Calculated properties

* monoclinic Sc2Ag2GeO6 (C2/m): r2SCAN meta-GGA mean Bader atomic volume of silver 23.7 Å3, mean Bader atomic volume of scandium 8.5 Å3, mean Bader atomic volume of germanium 6.3 Å3, mean Bader atomic volume of oxygen 13.9 Å3
* monoclinic NpRbCs2Br6 (P21/c): r²SCAN+rVV10 separation of the two highest valence bands in the VBM spin channel 0.00 eV, magnitude of the VBM offset between spin channels 2.27 eV
* tetragonal Al2Rh2NiCrTi2 (P-4m2): r2SCAN meta-GGA unscreened intraband plasma energy 2.73 eV, lowest bare plasma energy over all polarisations 2.67 eV, lowest plasmon frequency 17.13 eV, solar absorptivity of the opaque material 48 %, visible transmittance T_vis at a film thickness of 10 nm 22 %, hyperbolic bandwidth 0.00 eV
* tetragonal Ir2RhTa (P4/mmm): r2SCAN meta-GGA ε′(633 nm) 23, imaginary part of the dielectric constant at a wavelength of 633 nm 28